Calculated properties

## gaseous AlH(nPr), name: hydrido(propyl)aluminium
r²SCAN-D4//ωB97X-D3(BJ) results
adiabatic ionization energy: 6.33 eV

## reactant complex of the gas-phase ligand exchange Pt(acac)2 + AlCl3 → Pt(acac)Cl + Al(acac)Cl2, singlet; acac: acetylacetonate
PBE0-D3(BJ)//ωB97X-D3(BJ) results
remark: not checked against measurements
enthalpy at 298 K relative to the separated reactants: -120.1 kJ/mol

## bare Mo(110), Si atom (in SiH; bonded to H, and to 4 Mo of the surface) of reacted SiHCl3 (split into SiH (on Mo) and 3 × Cl (on Mo)), coverage 0.89 per nm²
PBEsol ΔSCF on r²SCAN+rVV10 geometries results
remark: its lab check passed, but had no case like this; other products may be lower
core-level Si 2p3/2 binding energy (from the Fermi level, calibrated to one measured line): 98.91 eV

## MoO2Cl2/a-HfO2 with 6.7 surface OH groups per nm², not dissociated, surface concentration 0.84E14 cm-2
r²SCAN+rVV10 results
remark: one small patch, and a learned potential made the glass
deformation energy of the surface: 1.77 eV
deformation energy of the adsorbate: 1.62 eV
interaction energy of the deformed adsorbate and surface: -5.32 eV
nonlocal dispersion term of the adsorption energy: -0.47 eV
zero-point energy change on adsorption: 0.04 eV
highest harmonic wavenumber of the adsorbate: 969 cm-1

## a-InGaZnO4, In atom (bonded to 5 O; to 6 O without the defect; 3.78 Å from the defect) at interstitial H (charge -1; as a hydroxyl; nearest metals Zn at 2.4 Å, Ga at 2.5 Å, Ga at 2.5 Å, In at 2.7 Å and Zn at 3.2 Å)
LAK on r²SCAN geometries results
remark: such values missed their lab check, which had only other elements; a learned potential made the glass; metals trap two of the electrons, and in HSE06 such forms are almost never as stable as charge +1; includes a lasting rearrangement of the glass; the sign means little, as η is near 1
quadrupole coupling C_Q of ¹¹⁵In: 151 MHz

## interstitial O2 in amorphous In-Zn-O (In:Zn = 1:2), E_F = E_CBM, with respect to O2(g), site bordering a void, geometry at charge 0: spin-triplet O2, both O atoms without metal bonds
HISS results
remark: a learned potential made the glass; not checked against measurements, and a related check on crystals missed; without dispersion; one site in one model
formation energy (charge 0): 1.16 eV
formation energy (charge -1): 0.24 eV
formation energy (charge -2): -0.90 eV

## α-quartz SiO2 (space group P3221), F on O's site next to Sn on Si's site, charge 0, spin 1/2, about C1 symmetry, nucleus: O with 1 Si at 1.61 Å and 1 Sn at 1.96 Å, 1.96 Å from the atom with the most spin
hybrid DFT (HSE06) results
net p spin on the atom (in its PAW sphere): 0.094 electrons

## one chlorine atom incorporated on the aluminum sublattice of Al3Sc at 4.9 Å below the Al/Sc-terminated (111) face
rev-vdW-DF2 results
remark: this method missed its lab check on pure metals
substitution energy (Cl taken from gaseous HCl minus ½ H2, Al returned to solid Al): 1.45 eV

## hcp Ru(10-10) with one adsorbed Ru atom per cell, slab cut with the second layer 0.78 Å beneath the top one, 92 Å² in-plane cell
LAK + Boltzmann transport results
remark: the same calculation in r2SCAN missed its lab check
diffuseness 1 - p of electron scattering (share of drift momentum lost, 0 if specular): 0.664
added resistivity times thickness per surface of a thick film (averaged over current directions): 4.49 μΩ cm nm
added resistivity times thickness per surface of a thick film (current along [1-210]): 5.51 μΩ cm nm
added resistivity times thickness per surface of a thick film (current along [0001]): 3.46 μΩ cm nm
diffuse-scattering cross-section per defect: 19.1 Å²
rise in resistivity times thickness over the clean surface's, scaled to one defect per nm²: 1.29 μΩ cm nm

## 3C-SiC:Sb (F-43m, [Sb] = 1.8×10²¹ cm⁻³, 3.7% of C sites), regularly spaced neutral dopants, constrained to the pristine r2SCAN cell, no SO coupling
TASK on r²SCAN geometries results
remark: not checked against measurements
Fermi level above the conduction band edge (undoped host with as many electrons in jellium): 0.766 eV

## coherently strained Ta film on bare cubic TaN(100)
r²SCAN+rVV10 results
remark: this method missed its lab check on wetting; depends on the slab's thickness, as the crystal is unstable; a soft, vacancy-free slab, unlike the real crystal; the slab's layers can slide, which moves energies by 0.2 eV
energy per atom to add monolayer 1 from the unstrained bulk metal (negative if it wets): 0.65 eV
energy per atom to add monolayer 2 from the unstrained bulk metal: -0.17 eV
change in surface energy from the first monolayer, against the bulk metal: 1.08 J/m²
binding energy per atom of the first monolayer against free atoms (positive if bound): 7.66 eV

## otherwise H-covered Si0.25Ge0.75(001)-2×1, reaction Cl* + H* → HCl(g) (recombinative desorption) at the two atoms of one dimer (Si-Cl and Si-H), 2.51 nm² cell
rev-vdW-DF2//r²SCAN+rVV10 results
remark: r2SCAN+rVV10 missed its lab check on barriers; one random arrangement of the alloy
activation barrier: 2.44 eV
reverse barrier (from the adsorbed products): 0.00 eV
overall barrier (largest rise from any state to a later one, desorption included): 2.70 eV